DFT results

When SbBN<sub>2</sub> (space group P3m1, no. 156) is calculated with r2SCAN, the mean density of states in a window of roughly ±0.2 eV centred on E<sub>F</sub> is 0.221 states/eV per atom and the avg. Fermi velocity v<sub>F</sub> is 4.625 10⁵ m/s.
When hcp metallic silver (space group P6<sub>3</sub>/mmc, no. 194) is calculated with PBE, the mean density of states in a window of roughly ±0.2 eV centred on E<sub>F</sub> is 0.277 states/eV per atom, the avg. Fermi velocity v<sub>F</sub> is 13.43 10⁵ m/s, the Drude plasma energy ħω_p averaged over directions is 8.985 eV, the ω<sub>p</sub> (basal plane) is 9.017 eV, the Drude ħω_p (c-axis component) is 8.921 eV and the bulk resistivity × MFP, directional mean is 8.743 10⁻¹⁶ Ω m². Measurements on Ag (Fm-3m) find a plasma energy of 9.1 eV (Drude model parameter). Measurements on Ag (phase not stated) find a plasma energy of 9.01 eV (Drude fit to measurements, epsilon infinity taken as 1).
We ran r2SCAN+rVV10 on CoAuZn2 (space group P4/mmm, No. 123) and found that its mean density of states in a window of roughly ±0.2 eV centred on E<sub>F</sub> is 0.436 states/eV per atom, its avg. Fermi velocity v<sub>F</sub> is 5.727 10⁵ m/s, its spin polarization ratio near the Fermi energy is -34.02 % and its largest atomic spin magnetic moment is 1.289 μ_B.
When Nb2Ti3N5 (space group I4/mmm) (+2% uniaxial strain along [100]) is calculated with r2SCAN, the mean density of states in a window of roughly ±0.2 eV centred on E<sub>F</sub> is 0.449 states/eV per atom, the total energy per atom referenced to zero strain is 5.053 meV per atom and the uniaxial stress σ (positive in tension) is 8.046 GPa.
When Zr<sub>2</sub>NiZnAl<sub>2</sub> (space group C2/m, no. 12) ((001) plane strained biaxially by -2%) is calculated with optB88-vdW, the mean density of states in a window of roughly ±0.2 eV centred on E<sub>F</sub> is 0.680 states/eV per atom.
We ran PBE+rVV10L on CoPdSi<sub>2</sub> (space group P2<sub>1</sub>, no. 4) ((001) plane strained biaxially by -1.5%) and found that its mean density of states in a window of roughly ±0.2 eV centred on E<sub>F</sub> is 0.412 states/eV per atom.
When ZrTi<sub>3</sub>Si<sub>3</sub>Ge (space group Pm, no. 6) ((010) plane strained biaxially by -0.75%) is calculated with PBEsol, the mean density of states in a window of roughly ±0.2 eV centred on E<sub>F</sub> is 0.286 states/eV per atom, the total energy per atom referenced to zero strain is 1.507 meV per atom and the direction-averaged in-plane stress σ<sub>ip</sub> (positive for tension) is -2.126 GPa.
We ran PBEsol on Zr4TiN5 (space group R-3m) and found that its mean density of states in a window of roughly ±0.2 eV centred on E<sub>F</sub> is 0.345 states/eV per atom.
We ran PBEsol on Cr3Fe3Ga2 (space group Amm2) (on the lattice of Cr3Fe3Sn2) and found that its mean density of states in a window of roughly ±0.2 eV centred on E<sub>F</sub> is 0.833 states/eV per atom, its spin polarization ratio near the Fermi energy is 14.82 % and its largest atomic spin magnetic moment is 2.176 μ_B.
We ran LDA on TiTaGe<sub>2</sub>Si<sub>2</sub> (space group F222, no. 22) ((001) plane strained biaxially by -1.6%) and found that its mean density of states in a window of roughly ±0.2 eV centred on E<sub>F</sub> is 0.266 states/eV per atom, its total energy per atom referenced to zero strain is 8.428 meV per atom and its direction-averaged in-plane stress σ<sub>ip</sub> (positive for tension) is -6.017 GPa.
When LiAu3 (space group I4/mmm) is calculated with PBE, the mean density of states in a window of roughly ±0.2 eV centred on E<sub>F</sub> is 0.237 states/eV per atom and the avg. Fermi velocity v<sub>F</sub> is 10.83 10⁵ m/s.
We ran LDA on elemental antimony (space group Pm-3m, no. 221) (under 4 GPa pressure) (remark: doubtful) and found that its mean density of states in a window of roughly ±0.2 eV centred on E<sub>F</sub> is 0.439 states/eV per atom.